Relaxed structures from a DFT study of these cases:
- C on O's site with added H near the interface of amorphous HfO2 on amorphous InGaZnO4
- C on O's site near the interface of amorphous HfO2 on amorphous InGaZnO4

They can include metastable forms and reference structures, such as a clean host or a free molecule. Learned potentials proposed many of the starting structures, and made any amorphous part.

A periodic cell (CGa20HHf40In20O159Zn20, charge +1), relaxed in r2SCAN:
261
Lattice="11 0 0 0 11 0 0 0 26.3517" pbc="T T T"
O 7.852 1.06 0.062
O 6.044 8.427 0.091
In 1.719 9.342 0.203
O 4.389 5.725 0.438
O 5.169 0.104 0.466
Ga 0.895 4.362 0.696
O 3.427 8.293 0.666
In 9.515 2.195 0.852
O 10.422 5.655 0.908
Zn 5.248 2.035 0.966
O 0.205 8.014 1.102
O 7.632 9.783 1.531
O 7.195 5.485 1.65
Zn 7.002 7.567 1.574
In 4.818 9.589 1.815
In 9.703 9.593 1.84
O 0.749 10.321 1.845
In 1.897 1.062 1.899
O 0.796 2.873 1.978
O 1.862 5.382 1.975
Zn 7.272 0.61 2.066
O 3.678 2.176 2.186
Ga 8.998 5.55 2.232
In 3.631 6.636 2.182
O 8.803 7.492 2.321
O 6.606 2.444 2.372
Ga 0.641 6.779 2.423
O 9.245 0.881 2.635
O 9.24 3.699 2.55
Zn 6.16 4.253 2.753
O 5.365 7.766 2.756
Zn 2.957 3.802 2.869
O 3.191 10.468 2.871
O 1.971 7.828 3.123
O 5.859 10.862 3.389
O 4.535 4.91 3.461
Ga 1.58 9.609 3.548
O 10.479 5.959 3.645
Zn 4.277 0.98 3.681
In 0.117 3.881 3.746
Zn 8.153 2.529 3.8
O 10.362 9.319 3.944
O 1.183 0.663 4.085
O 7.738 5.947 4.486
In 9.149 7.614 4.515
In 10.163 0.392 4.574
O 2.006 4.028 4.567
In 5.828 7.127 4.682
Ga 6.823 10.342 4.838
O 3.705 6.853 4.939
O 9.961 2.718 5.03
O 7.279 8.614 4.987
O 6.823 3.217 5.1
O 8.178 0.579 5.27
O 3.749 1.744 5.376
O 2 9.425 5.439
In 3.678 4.839 5.522
Ga 7.339 4.785 5.862
In 2.071 0.586 6.001
Zn 5.429 2.18 6.073
Ga 2.987 8.013 6.118
O 5.938 0.066 6.32
O 5.737 5.64 6.284
O 9.804 7.645 6.537
O 0.051 10.958 6.587
Ga 10.444 2.87 6.77
O 4.709 8.473 6.786
Zn 0.373 8.83 6.802
H 2.058 2.923 6.915
Ga 7.652 0.911 7.087
O 8.443 4.9 7.381
O 1.782 7.44 7.371
Ga 4.834 10.156 7.491
C 1.189 2.801 7.568
O 3.428 4.71 7.564
O 6.419 2.219 7.738
O 0.502 4.2 7.661
Zn 5.512 6.931 7.712
O 3.096 10.767 7.705
O 9.099 2.097 7.76
Ga 8.993 6.652 7.826
O 8.437 10.528 8.043
Zn 1.729 5.65 8.084
In 10.314 0.36 8.524
O 7.354 7.293 8.537
O 0.55 9.524 8.837
In 7.795 3.45 8.923
O 5.715 10.438 9.052
Ga 2.328 10.023 9.25
Zn 1.846 2.239 9.289
Ga 4.197 4.546 9.285
O 4.605 6.494 9.322
O 10.2 6.679 9.297
In 7.5 9.245 9.318
Zn 5.452 1.436 9.471
O 3.895 2.71 9.618
O 6.128 4.486 9.992
O 3.586 8.923 9.994
O 2.45 5.408 10.123
Ga 10.872 8.32 10.095
O 2.099 0.473 10.308
O 7.16 1.956 10.293
O 10.079 0.939 10.46
O 9.004 3.946 10.612
In 6.32 6.556 10.644
Ga 3.156 7.155 10.569
O 9.242 9.042 10.598
Ga 9.645 5.659 10.769
O 6.408 8.711 11.027
O 1.312 2.742 11.096
O 1.367 7.886 11.083
Ga 4.866 9.84 11.104
O 5.027 0.659 11.315
In 8.288 0.673 11.417
Zn 0.641 0.584 11.639
In 3.382 1.857 11.615
O 8.205 6.457 11.578
Zn 6.798 3.354 11.717
Ga 1.718 4.434 11.668
O 0.017 5.232 11.896
O 4.519 6.748 11.919
O 3.471 3.922 12.216
In 9.918 3.22 12.461
In 8.621 8.447 12.582
O 0.204 9.897 12.563
O 4.213 9.4 12.785
O 7.93 2.174 12.914
Ga 4.45 5.235 12.931
Ga 1.045 8.3 12.98
O 7.968 10.469 13.019
O 6.189 4.553 13.129
O 10.741 1.513 13.236
O 2.595 0.973 13.323
O 2.008 6.664 13.45
O 10.379 7.464 13.389
Zn 5.514 8.263 13.507
O 1.115 3.895 13.621
Zn 7.771 5.778 13.74
O 7.21 7.601 13.801
O 9.382 4.594 13.982
Zn 10.291 10.68 14.011
Hf 0.214 5.709 14.158
Zn 3.273 10.305 14.168
Hf 1.413 2.101 14.487
Hf 7.398 0.957 14.631
O 1.839 8.843 14.728
O 4.263 5.513 14.755
O 5.634 2.248 15.057
Hf 2.984 7.13 15.279
O 4.704 8.217 15.324
Hf 5.674 4.222 15.413
O 8.945 10.86 15.386
O 0.652 0.297 15.523
O 8.404 2.342 15.733
O 7.345 5.192 15.684
O 6.069 10.822 15.725
O 2.862 2.607 15.845
O 1.637 5.653 15.835
O 0.067 2.772 15.943
O 10.182 6.001 15.927
O 3.328 10.726 16.064
Hf 9.184 4.245 16.212
Hf 4.511 1.253 16.524
Hf 9.975 1.142 16.581
Hf 1.3 9.726 16.727
Hf 5.838 9.032 16.785
O 7.515 8.042 16.915
O 2.398 7.852 17.136
O 10.799 8.251 17.128
O 5.374 4.265 17.336
Hf 1.757 3.344 17.489
Hf 0.591 6.405 17.458
O 10.88 4.33 17.657
O 10.473 10.594 17.826
O 5.087 7.397 17.908
O 5.843 1.462 18.028
O 8.302 4.603 17.971
Hf 6.746 6.098 18.148
Hf 9.034 8.748 18.134
O 9.325 1.979 18.303
O 3.461 2.268 18.259
O 2.239 10.258 18.356
O 5.092 9.917 18.521
O 7.95 10.396 18.549
O 2.109 5.137 18.556
O 1.019 1.976 18.671
Hf 3.542 8.491 19.011
Hf 5.206 3.205 19.149
O 8.114 7.176 19.191
Hf 9.825 3.781 19.316
O 10.585 6.118 19.323
Hf 9.664 0.419 19.644
Hf 6.304 0.248 19.74
Hf 2.554 0.837 19.681
O 5.843 5.278 19.698
O 1.661 7.763 19.679
O 9.973 8.918 19.974
O 6.836 2.494 20.15
O 4.553 1.272 20.367
Hf 1.386 5.758 20.378
O 0.505 0.164 20.614
O 8.641 4.784 20.558
O 2.992 9.917 20.609
O 0.427 4.027 20.727
O 4.263 7.587 20.652
O 9.685 2.2 20.762
O 4.152 3.83 20.783
O 8.1 0.171 20.914
Hf 9.259 6.706 20.912
Hf 0.795 9.116 21.029
O 2.267 1.99 21.378
O 5.975 9.925 21.435
Hf 4.675 5.715 21.582
Hf 7.515 3.538 21.718
O 0.166 7.026 21.748
O 7.885 7.835 21.843
Hf 0.378 2.228 21.864
O 2.552 5.931 21.988
Hf 4.176 9.225 22.247
Hf 4.115 2.333 22.313
O 6.516 5.209 22.281
Hf 7.887 9.783 22.384
O 2.077 8.688 22.596
O 10.055 9.558 22.564
O 4.023 0.222 22.83
O 6.15 2.414 22.864
O 8.968 5.687 22.875
O 5.086 7.397 23.089
O 8.693 2.918 23.243
O 4.155 4.29 23.206
O 0.61 0.817 23.45
Hf 1.534 6.964 23.446
O 0.398 3.398 23.509
Hf 7.247 6.737 23.548
O 8.502 0.137 24.005
O 7.26 8.769 24.112
O 3.252 2.117 24.282
Hf 9.7 4.422 24.32
Hf 10.385 10.432 24.357
O 3.939 9.271 24.508
O 6.108 0.307 24.561
Hf 7.295 1.999 24.564
O 0.096 6.027 24.599
O 2.953 6.344 24.704
Hf 4.113 0.246 24.855
O 5.885 5.844 24.87
O 0.601 8.642 24.866
Hf 1.2 2.078 24.995
Hf 4.022 4.361 25.171
O 8.475 6.354 25.283
Hf 4.577 7.43 25.305
O 8.261 3.594 25.612
O 5.582 3.066 25.705
Hf 7.264 10.034 25.779
O 10.775 0.835 25.912
O 10.758 3.381 25.918
Hf 10.153 7.291 25.851
O 9.295 9.271 25.897
O 2.28 3.693 26
O 2.371 0.401 26.112
Zn 6.926 4.89 26.191

A periodic cell (CGa20HHf40In20O159Zn20, charge +2, net moment 1 μB), relaxed in r2SCAN:
261
Lattice="11 0 0 0 11 0 0 0 26.3517" pbc="T T T"
O 7.864 1.067 0.049
O 6.061 8.457 0.087
In 1.713 9.376 0.199
O 5.147 0.115 0.512
O 4.399 5.758 0.479
Ga 0.913 4.378 0.728
O 3.416 8.327 0.714
In 9.512 2.234 0.818
Zn 5.203 2.06 0.889
O 10.438 5.707 0.922
O 0.193 8.066 1.101
O 7.682 9.807 1.52
O 7.221 5.563 1.61
Zn 7.005 7.646 1.607
In 1.92 1.074 1.93
In 4.761 9.626 1.879
In 9.716 9.587 1.852
O 0.74 10.371 1.869
Zn 7.238 0.645 1.99
O 0.819 2.9 2.05
O 1.859 5.425 1.989
O 3.671 2.207 2.152
Ga 9.004 5.607 2.24
In 3.623 6.663 2.237
O 6.532 2.506 2.302
Ga 0.626 6.805 2.412
O 8.81 7.536 2.369
Zn 6.05 4.341 2.521
O 9.258 3.767 2.552
O 9.169 1.042 2.671
O 5.364 7.807 2.786
Zn 2.905 3.815 2.861
O 3.184 10.509 3.028
O 1.926 7.869 3.154
O 4.505 4.897 3.424
O 5.946 10.905 3.381
Zn 4.435 1.111 3.598
Zn 8.075 2.642 3.647
Ga 1.466 9.615 3.602
O 10.478 6.003 3.665
In 0.085 3.931 3.824
O 10.366 9.422 3.981
O 1.181 0.616 4.199
In 10.163 0.615 4.512
O 7.711 5.939 4.509
In 9.156 7.636 4.54
O 1.994 4.008 4.584
In 5.828 7.123 4.712
Ga 6.921 10.346 4.82
O 3.694 6.804 4.889
O 7.302 8.602 4.96
O 6.885 3.077 5.092
O 10.009 2.803 5.205
O 3.859 1.813 5.315
O 8.33 0.445 5.418
In 3.677 4.773 5.524
O 1.888 9.326 5.572
Ga 7.278 4.695 5.791
In 2.425 0.415 5.883
Zn 5.558 2.034 6.081
Ga 3.058 7.94 6.133
O 5.988 0.006 6.271
O 5.673 5.507 6.264
H 1.558 2.673 6.456
O 9.791 7.559 6.542
O 4.834 8.346 6.698
Zn 0.461 8.389 6.886
Ga 10.178 3.354 6.988
O 0.626 0.918 7.056
Ga 7.837 0.823 7.206
C 1.056 2.219 7.329
O 8.356 4.642 7.32
O 1.975 7.295 7.448
O 3.259 4.484 7.536
O 10.856 4.984 7.47
Ga 5.019 9.996 7.473
Zn 5.699 6.828 7.702
O 3.293 10.654 7.672
O 6.495 2.057 7.774
Ga 9.348 6.249 7.761
O 9.199 2.08 7.951
Zn 1.627 5.466 8.053
O 8.71 10.477 8.129
O 7.501 7.07 8.514
O 0.527 9.372 8.653
In 10.464 0.385 8.87
O 5.997 10.319 8.94
In 7.688 3.36 9.009
Zn 1.88 2.398 9.122
Ga 2.318 9.98 9.133
Ga 4.152 4.522 9.224
O 4.564 6.446 9.192
In 7.683 9.039 9.229
Zn 5.392 1.289 9.355
O 10.181 6.681 9.421
O 3.847 2.659 9.521
O 1.538 0.441 9.887
O 6.042 4.454 9.957
O 3.562 8.909 9.953
O 2.396 5.342 10.057
Ga 10.894 8.297 10.079
O 6.934 1.932 10.419
Ga 3.122 7.1 10.439
O 8.9 3.955 10.635
In 6.294 6.504 10.607
O 9.312 9.093 10.645
O 9.907 1.103 10.727
Ga 9.605 5.646 10.851
O 6.454 8.63 10.948
O 4.67 0.452 10.984
O 1.403 2.701 10.998
O 1.393 7.88 11.048
Ga 4.875 9.645 11.137
In 8.076 0.581 11.448
In 3.385 1.914 11.561
O 8.161 6.443 11.638
Zn 0.645 0.647 11.693
Ga 1.719 4.397 11.666
Zn 6.68 3.343 11.782
O 4.461 6.734 11.78
O 0.001 5.117 11.902
O 3.526 3.945 12.14
In 9.773 3.108 12.431
In 8.631 8.428 12.591
O 0.274 9.91 12.567
Ga 4.409 5.316 12.911
O 4.375 9.411 12.894
O 7.836 2.119 12.956
Ga 1.079 8.272 12.952
O 7.726 10.389 13.04
O 6.147 4.592 13.121
O 2.557 0.963 13.223
O 10.765 1.554 13.315
O 10.42 7.424 13.329
O 2.046 6.654 13.425
O 1.255 3.892 13.614
Zn 7.777 5.756 13.736
Zn 5.705 8.474 13.817
O 7.314 7.605 13.906
O 9.412 4.538 13.964
Zn 10.373 10.669 14.026
Hf 0.257 5.665 14.131
Zn 3.26 10.322 14.15
Hf 1.451 2.113 14.499
Hf 7.363 0.915 14.659
O 4.276 5.551 14.738
O 1.874 8.841 14.704
O 5.609 2.228 15.082
Hf 3.037 7.173 15.287
O 8.957 10.838 15.321
Hf 5.638 4.21 15.415
O 0.646 0.281 15.535
O 4.759 8.244 15.508
O 7.354 5.096 15.634
O 8.412 2.307 15.741
O 6.033 10.79 15.749
O 1.67 5.683 15.814
O 2.894 2.615 15.865
O 10.209 5.954 15.897
O 0.104 2.765 15.951
O 3.236 10.768 16.041
Hf 9.185 4.224 16.188
Hf 9.962 1.133 16.551
Hf 4.503 1.208 16.552
Hf 1.307 9.705 16.714
O 7.556 7.785 16.922
Hf 6.008 9.068 16.997
O 2.421 7.847 17.15
O 10.806 8.22 17.098
O 5.388 4.327 17.351
Hf 0.603 6.379 17.428
Hf 1.755 3.306 17.511
O 10.885 4.308 17.679
O 10.345 10.553 17.786
O 5.881 1.508 18.021
O 8.316 4.581 17.969
O 5.174 7.48 18.065
Hf 9.021 8.659 18.119
Hf 6.785 6.082 18.159
O 9.315 1.917 18.308
O 3.465 2.248 18.279
O 7.557 10.065 18.283
O 2.142 10.242 18.386
O 4.91 10.05 18.503
O 2.118 5.112 18.552
O 0.998 1.923 18.682
Hf 3.541 8.501 19.024
Hf 5.222 3.225 19.158
Hf 9.816 3.713 19.305
O 10.604 6.155 19.324
O 8.146 7.145 19.257
Hf 6.296 0.257 19.677
Hf 9.846 0.378 19.651
Hf 2.594 0.811 19.697
O 5.864 5.267 19.738
O 1.686 7.753 19.7
O 10.008 9.047 19.918
O 6.85 2.504 20.164
O 4.58 1.278 20.379
Hf 1.39 5.749 20.36
O 8.674 4.739 20.57
O 3.011 9.913 20.62
O 8.147 0.054 20.68
O 0.602 0.168 20.667
O 0.417 4.028 20.721
O 4.27 7.605 20.691
O 9.748 2.137 20.77
O 4.163 3.835 20.795
Hf 9.277 6.649 20.94
Hf 0.832 9.099 21.033
O 2.297 2.011 21.366
O 6 9.958 21.434
Hf 4.674 5.726 21.58
Hf 7.479 3.576 21.728
O 0.173 7.05 21.752
O 7.929 7.846 21.843
Hf 0.418 2.243 21.874
O 2.548 5.92 21.986
Hf 4.124 2.34 22.321
O 6.513 5.248 22.303
Hf 4.203 9.228 22.257
Hf 7.914 9.8 22.317
O 10.081 9.599 22.536
O 2.107 8.685 22.605
O 4.033 0.226 22.842
O 6.152 2.412 22.869
O 8.965 5.693 22.884
O 5.104 7.43 23.117
O 8.685 2.951 23.231
O 4.163 4.299 23.219
Hf 1.558 6.962 23.441
O 0.638 0.839 23.467
O 0.409 3.416 23.524
Hf 7.24 6.782 23.549
O 8.501 0.176 23.945
O 7.277 8.816 24.072
O 3.248 2.12 24.29
Hf 9.725 4.427 24.305
Hf 10.383 10.461 24.333
O 3.924 9.281 24.542
O 6.102 0.328 24.599
Hf 7.297 2.012 24.555
O 0.102 6.046 24.589
O 2.966 6.354 24.722
Hf 4.109 0.253 24.862
O 5.883 5.872 24.885
O 0.61 8.669 24.86
Hf 1.218 2.097 25.016
Hf 4.038 4.395 25.181
O 8.477 6.395 25.283
Hf 4.577 7.454 25.346
O 8.295 3.597 25.621
O 5.6 3.091 25.668
Hf 10.168 7.32 25.829
Hf 7.279 10.034 25.758
O 10.767 0.865 25.911
O 10.787 3.42 25.941
O 9.301 9.29 25.859
O 2.306 3.705 26.035
O 2.372 0.423 26.142
Zn 7.017 4.965 26.142

A periodic cell (CGa20HHf40In20O159Zn20, charge +2, net moment 1 μB), relaxed in r2SCAN:
261
Lattice="11 0 0 0 11 0 0 0 26.3517" pbc="T T T"
O 7.856 1.085 0.08
O 6.044 8.459 0.111
In 1.724 9.36 0.192
O 5.173 0.119 0.482
O 4.407 5.728 0.472
Ga 0.905 4.381 0.692
O 3.425 8.307 0.681
Zn 5.236 2.047 0.946
In 9.532 2.219 0.85
O 10.434 5.683 0.923
O 0.211 8.037 1.104
O 7.659 9.812 1.546
O 7.218 5.546 1.616
Zn 7.01 7.619 1.595
In 4.802 9.61 1.828
In 9.719 9.615 1.844
O 0.75 10.344 1.843
In 1.899 1.08 1.898
O 0.779 2.885 1.976
O 1.862 5.392 1.987
Zn 7.267 0.645 2.054
O 3.671 2.197 2.174
Ga 9.004 5.585 2.24
In 3.626 6.658 2.193
O 8.816 7.527 2.338
O 6.555 2.482 2.394
Ga 0.637 6.79 2.42
O 9.236 3.74 2.558
Zn 6.093 4.318 2.568
O 9.219 0.976 2.696
O 5.361 7.792 2.775
Zn 2.95 3.822 2.856
O 3.191 10.49 2.905
O 1.964 7.838 3.135
O 5.881 10.89 3.393
O 4.541 4.904 3.461
Ga 1.553 9.619 3.538
Zn 4.315 1.03 3.656
Zn 8.129 2.569 3.749
In 0.116 3.896 3.742
O 10.48 5.983 3.663
O 10.379 9.379 3.957
O 1.193 0.697 4.086
O 7.714 5.984 4.464
In 9.156 7.66 4.5
In 10.186 0.475 4.621
O 2.002 4.014 4.568
In 5.811 7.16 4.702
Ga 6.854 10.361 4.831
O 3.702 6.815 4.938
O 7.284 8.626 5.005
O 9.987 2.824 5.124
O 6.931 3.128 5.216
O 8.22 0.55 5.332
O 3.777 1.778 5.369
O 1.993 9.404 5.441
In 3.678 4.796 5.516
Ga 7.298 4.795 5.782
In 2.156 0.532 5.954
Zn 5.45 2.151 6.108
Ga 2.974 7.977 6.102
O 5.951 0.059 6.319
O 5.736 5.611 6.307
O 9.84 7.681 6.508
O 0.131 0.043 6.6
H 1.654 2.775 6.583
Ga 9.888 3.472 6.807
O 4.714 8.439 6.755
Zn 0.391 8.875 6.8
Ga 7.661 0.895 7.117
O 8.61 4.872 7.229
O 1.767 7.413 7.355
Ga 4.864 10.114 7.477
C 1.199 2.881 7.581
O 0.455 4.081 7.601
O 3.369 4.658 7.555
Zn 5.525 6.925 7.722
O 3.135 10.75 7.694
O 6.401 2.165 7.806
O 9.076 2.167 7.804
Ga 9.044 6.697 7.795
Zn 1.744 5.663 8.126
O 8.489 10.572 8.108
In 10.373 0.474 8.497
O 7.396 7.256 8.48
O 0.55 9.526 8.813
In 7.705 3.373 9.046
O 5.752 10.383 9.032
Zn 1.897 2.237 9.248
Ga 2.333 10.007 9.226
Ga 4.191 4.523 9.263
O 4.594 6.471 9.308
O 10.241 6.658 9.26
In 7.535 9.213 9.309
Zn 5.422 1.361 9.479
O 3.885 2.685 9.596
O 6.102 4.472 9.96
O 3.579 8.903 9.985
O 2.421 5.392 10.087
Ga 10.887 8.327 10.08
O 2.06 0.474 10.248
O 7.091 1.91 10.413
O 10.074 0.943 10.457
O 9.088 3.913 10.528
Ga 3.143 7.136 10.562
O 9.25 9.001 10.604
Ga 9.66 5.642 10.739
In 6.299 6.516 10.676
O 1.307 2.735 11.049
O 6.409 8.662 10.997
O 1.367 7.867 11.073
Ga 4.865 9.778 11.114
O 4.95 0.602 11.281
In 8.322 0.615 11.445
O 8.21 6.414 11.544
Zn 0.638 0.559 11.628
In 3.343 1.836 11.604
Ga 1.707 4.414 11.66
Zn 6.689 3.208 11.849
O 0.017 5.222 11.883
O 4.491 6.716 11.898
O 3.473 3.91 12.168
In 9.922 3.195 12.432
In 8.633 8.403 12.589
O 0.202 9.872 12.55
O 4.232 9.364 12.804
O 7.957 2.122 12.946
Ga 4.409 5.224 12.94
Ga 1.049 8.276 12.979
O 7.94 10.411 13.027
O 6.152 4.526 13.112
O 10.754 1.494 13.218
O 2.58 0.944 13.309
O 2.013 6.643 13.442
O 10.386 7.44 13.389
O 1.133 3.873 13.597
Zn 5.538 8.263 13.559
Zn 7.774 5.716 13.724
O 7.209 7.534 13.771
O 9.394 4.557 13.962
Zn 10.329 10.661 14.024
Hf 0.217 5.681 14.155
Zn 3.273 10.287 14.169
Hf 1.419 2.086 14.491
Hf 7.411 0.919 14.66
O 1.839 8.828 14.72
O 4.256 5.501 14.757
O 5.639 2.23 15.066
Hf 2.98 7.122 15.285
Hf 5.656 4.202 15.433
O 4.709 8.197 15.351
O 8.97 10.836 15.386
O 0.663 0.285 15.523
O 7.348 5.137 15.646
O 6.071 10.799 15.739
O 8.41 2.311 15.752
O 2.873 2.6 15.838
O 1.635 5.638 15.83
O 0.073 2.764 15.933
O 10.178 5.976 15.914
O 3.326 10.712 16.061
Hf 9.18 4.224 16.213
Hf 4.512 1.234 16.532
Hf 9.988 1.132 16.59
Hf 1.301 9.711 16.737
Hf 5.843 9.017 16.814
O 7.518 8.021 16.925
O 2.393 7.841 17.137
O 10.795 8.236 17.126
O 5.378 4.276 17.354
Hf 1.76 3.338 17.488
Hf 0.581 6.387 17.453
O 10.878 4.317 17.657
O 10.479 10.581 17.831
O 5.089 7.392 17.935
O 5.846 1.46 18.031
O 8.3 4.608 17.968
Hf 9.037 8.74 18.142
Hf 6.747 6.096 18.181
O 9.332 1.975 18.305
O 3.464 2.263 18.256
O 2.242 10.248 18.36
O 5.088 9.919 18.531
O 7.95 10.387 18.549
O 2.106 5.131 18.553
O 1.024 1.961 18.657
Hf 3.542 8.486 19.024
Hf 5.203 3.199 19.158
O 8.114 7.179 19.21
Hf 9.825 3.782 19.322
O 10.588 6.114 19.326
Hf 9.668 0.416 19.648
Hf 6.308 0.249 19.745
Hf 2.557 0.832 19.683
O 5.849 5.272 19.724
O 1.667 7.761 19.688
O 9.979 8.911 19.981
O 6.838 2.495 20.151
O 4.556 1.276 20.369
Hf 1.389 5.757 20.379
O 0.509 0.163 20.618
O 8.645 4.79 20.566
O 2.993 9.918 20.616
O 0.431 4.023 20.724
O 4.266 7.589 20.667
O 9.691 2.198 20.762
O 4.149 3.833 20.791
O 8.103 0.173 20.914
Hf 9.267 6.716 20.922
Hf 0.802 9.115 21.036
O 2.27 1.989 21.376
O 5.977 9.933 21.441
Hf 4.675 5.717 21.595
Hf 7.507 3.549 21.717
O 0.175 7.03 21.754
Hf 0.382 2.226 21.861
O 7.888 7.85 21.85
O 2.553 5.927 21.995
Hf 4.114 2.338 22.317
O 6.518 5.22 22.297
Hf 4.18 9.23 22.253
Hf 7.888 9.797 22.393
O 2.084 8.69 22.604
O 10.052 9.57 22.572
O 4.029 0.229 22.835
O 6.149 2.419 22.867
O 8.975 5.709 22.881
O 5.088 7.412 23.1
O 8.691 2.934 23.238
O 4.16 4.298 23.217
Hf 1.546 6.965 23.45
O 0.616 0.827 23.457
O 0.404 3.405 23.505
Hf 7.248 6.757 23.545
O 8.503 0.153 24.017
O 7.256 8.785 24.122
O 3.249 2.122 24.283
Hf 9.717 4.428 24.304
Hf 10.387 10.447 24.359
O 3.936 9.283 24.522
O 6.112 0.322 24.575
Hf 7.294 2.017 24.567
O 0.104 6.037 24.605
O 2.964 6.358 24.726
Hf 4.117 0.259 24.857
O 5.882 5.864 24.877
O 0.604 8.656 24.866
Hf 1.209 2.093 24.996
Hf 4.04 4.378 25.182
O 8.477 6.379 25.289
Hf 4.584 7.452 25.316
O 8.28 3.606 25.611
O 5.591 3.071 25.694
Hf 10.162 7.31 25.848
Hf 7.273 10.052 25.786
O 10.78 0.857 25.922
O 10.771 3.408 25.914
O 9.301 9.286 25.901
O 2.296 3.704 26.011
O 2.377 0.414 26.12
Zn 7.002 4.958 26.149
